DFT results

Task: estimate the HSE06 ΔSCF on r2SCAN+rVV10 geometries result for a C atom (in C3H9Al; bonded to 3 H and Al; C-Al 2.03 Å) of the adsorbed product of the step O-SiMe3* + Al2Me6 → O-Al2Me5* + SiMe4 (earlier: SiMe3(NMe2) binds at O-H and loses NMe2 as HNMe2) on α-cristobalite SiO2(101) with 4.9 single silanols per nm² (coverage 0.61 per nm²) (remark: its lab check passed, but had no case like this; the product may have lower forms).
Answer: C 1s binding energy (referenced to the vacuum level of the adsorbate-free surface, calibrated to one measured line) 289.73 eV

Task: estimate the LAK on r2SCAN geometries result for an O atom (bonded to 1 In, 1 Ga and 1 Zn; 2.70 Å from the defect) at interstitial H (charge -1; as H on metal; nearest metals Zn at 1.6 Å, In at 1.9 Å, Zn at 2.6 Å, Ga at 3.0 Å and In at 3.3 Å) in amorphous InGaZnO4 (remark: such values missed their lab check; a learned potential made the glass; usually not the lowest form at this charge).
Answer: NQCC C_Q for ¹⁷O 3.80 MHz

Task: estimate the r2SCAN with HSE06 band edges result for C_O in t-HfO2 (remark: an unsure finite-size correction).
Answer: zero-phonon line for hole capture in charge state +5 3.67 eV, lattice reorganization energy λ (h⁺ capture, initial q = +5) 2.46 eV, average phonon energy ⟨ħω⟩ for hole trapping at a defect of charge +5 75 meV, Huang–Rhys factor (lower bound) for hole capture in the +5 charge state 33.0, classical NMP hole-capture barrier (initial charge state +5) 0.15 eV and 300 K emission peak width (FWHM) for capture of a VBM hole by the +5 charge state 1.07 eV

Q: What does optB88-vdW//r2SCAN+rVV10 give for the reaction Ta(NMe2)5 → C10H29N5Ta* + H* (by C-H scission; Ta(NMe2)5 = pentakis(dimethylamido)tantalum) at a full inhibitor layer of butanethiol (bound by BuSH → C4H9S* + ½ H2; 5.7 per nm²), less one molecule per cell, on bare ruthenium(0001) (1.57 nm² cell) (remark: not checked against measurements; from a constrained structure, not a true saddle)?
A: The E_TS relative to the separated reactants is 3.76 eV, the energy barrier with respect to the adsorbed state is 4.73 eV and the ΔE_TS, inhibited minus uninhibited surface, each at its best site is 5.07 eV.

Task: estimate the HSE06 ΔSCF on r2SCAN+rVV10 geometries result for a Sn atom (in C6H18N3Sn; bonded to 3 N, and to Si of the surface) of reacted Sn(NMe2)4 (split into C6H18N3Sn (on Si) and C2H6N (on Si)) on 2×1-reconstructed Si(100) slab with both atoms of every dimer singly H-terminated (coverage 0.85 per nm²) (remark: its lab check passed, but had no case like this; its calibration, in a metal, may not carry over; other products may be lower).
Answer: Sn 3d5/2 binding energy (referenced to the vacuum level of the adsorbate-free surface, calibrated to one measured line) 490.45 eV